Simulation summary

Calculations on monoclinic Ge4SSe3 (Pm) (+1% uniaxial strain along [001]) with HSE06@PBE (remark: doubtful: the step to a band edge, which was taken from another method's bands, may not hold here) yield a computed minimum direct energy gap of 1.508 eV.
Calculations on orthorhombic Al4P3As (Amm2) (+2.4% uniaxial strain along [010], other dimensions held) with HSE06 yield a computed minimum direct energy gap of 2.085 eV.